At the LAK on r²SCAN geometries level, an O atom (bonded to 2 In and 1 Ga; 3.52 Å from the defect) at an O vacancy (charge +2; the missing O was bonded to 2 In and 1 Zn; nearest metals In at 1.9 Å, In at 2.3 Å, Zn at 2.4 Å, Ga at 3.4 Å and Ga at 3.5 Å) in InGaZnO4 with an amorphous structure (remark: such values missed their lab check; a learned potential made the glass; includes a lasting rearrangement of the glass) shows a quadrupole coupling C_Q of ¹⁷O of 3.95 MHz.